[AM05] ordered Mg₀.₅Zn₀.₅Si₀.₅Ge₀.₅O₃ (R3): hole mass (harmonic mean over directions) = 2.857 m_e
[r2SCAN] CsAuI2Cl (I4/mmm): hole mass (harmonic mean over directions) = 0.133 m_e
[PBE+D3(BJ)] ordered In₀.₇₅Ga₀.₂₅Se (Pm): hole mass (harmonic mean over directions) = 0.109 m_e
[PBEsol] AgInI₄ (P2/m): hole mass (harmonic mean over directions) = 0.808 m_e
[vdW-DF-cx] BN (boron nitride) (P6̄m2), nanosheet, 1 ML: hole mass (harmonic mean over directions) = 0.648 m_e
[PBE] CsRbPt3S4 (Fmm2): hole mass (harmonic mean over directions) = 2.117 m_e, shear modulus (Hill average) = 6.52 GPa, Young's modulus (Hill average) = 17.47 GPa, highest zone-centre vibration of the computed cell = 375.3 cm⁻¹, Poisson's ratio (Hill average) = 0.340, longitudinal speed of sound in a polycrystal = 2.102 km/s
[PBEsol] Ti2SiGeN4O2 (P1) (remark: doubtful): hole mass (harmonic mean over directions) = 1.775 m_e, highest zone-centre vibration of the computed cell = 943.0 cm⁻¹
[PBE] ordered W₀.₅Mo₀.₅Te₂ (C2/m) (remark: doubtful): hole mass (harmonic mean over directions) = 1.437 m_e
[r2SCAN] ordered CuInS₀.₅Te₁.₅ (C2): hole mass (harmonic mean over directions) = 0.338 m_e
[MS2] Cd₆S₅Te (P1) (remark: doubtful): hole mass (harmonic mean over directions) = 0.380 m_e
[LAK] WSSe (R3m): hole mass (harmonic mean over directions) = 0.636 m_e
[r2SCAN] Pb₄CdSTe₄ (R3m): hole mass (harmonic mean over directions) = 0.252 m_e
[LAK] rucklidgeite (PbBi₂Te₄) (R3̄m): hole mass (harmonic mean over directions) = 0.183 m_e
[LDA] InGaAl2Sb4 (I-42m): hole mass (harmonic mean over directions) = 0.104 m_e, shear modulus (Hill average) = 30.04 GPa, Young's modulus (Hill average) = 76.02 GPa, highest zone-centre vibration of the computed cell = 324.1 cm⁻¹, energy of mixing from InAlSb2 and GaAlSb2 in the P-4m2 structure = -0.983 meV/atom, Poisson's ratio (Hill average) = 0.266
[rev-vdW-DF2] GeSb₂Se₄ (R3m) (remark: doubtful: the gap is so narrow that the bands may be inverted): hole mass (harmonic mean over directions) = 0.144 m_e
[PBEsol] SnC2SiO8 (Imm2): hole mass (harmonic mean over directions) = 2.536 m_e, shear modulus (Hill average) = 35.71 GPa, Young's modulus (Hill average) = 95.57 GPa, highest zone-centre vibration of the computed cell = 2401 cm⁻¹, Poisson's ratio (Hill average) = 0.338, longitudinal speed of sound in a polycrystal = 6.374 km/s
[PBEsol] ordered CuGa₀.₅Al₀.₅O₂ (P3̄m1) (remark: doubtful): hole mass (harmonic mean over directions) = 3.923 m_e
[rVV10+U] AgBiCrMoO8 (I-4): hole mass (harmonic mean over directions) = 5.091 m_e, energy of mixing from AgBiCr2O8 and AgBiMo2O8 in the I-4 structure = -3.291 meV/atom
[LDA] ordered SnS₀.₅Se₀.₅ (Amm2), nanosheet, 1 ML (remark: doubtful): hole mass (harmonic mean over directions) = 0.094 m_e
[r2SCAN] ordered Cd₀.₇₅Zn₀.₂₅S (Cm): hole mass (harmonic mean over directions) = 0.428 m_e
[PW91] SnBiSbTe₄ (R3m) (remark: doubtful: the gap is so narrow that the bands may be inverted): hole mass (harmonic mean over directions) = 0.064 m_e
[optB88-vdW] HfSSe (P2₁/m), nanosheet, 1 ML: hole mass (harmonic mean over directions) = 0.211 m_e
[PBE] ordered Sc₀.₆Al₀.₂In₀.₂N (P2/m): hole mass (harmonic mean over directions) = 0.597 m_e
[PBEsol] Al4PAs3 (Amm2): hole mass (harmonic mean over directions) = 0.256 m_e, shear modulus (Hill average) = 40.97 GPa, Young's modulus (Hill average) = 104.2 GPa, highest zone-centre vibration of the computed cell = 400.0 cm⁻¹, Poisson's ratio (Hill average) = 0.271, Vickers hardness (empirical estimate) = 6.187 GPa